DFT results

We ran r2SCAN, an upper bound on monoclinic CsLaGeTe₄ in P2₁, #4 and found that its polarization switching barrier is 13.8 meV/atom.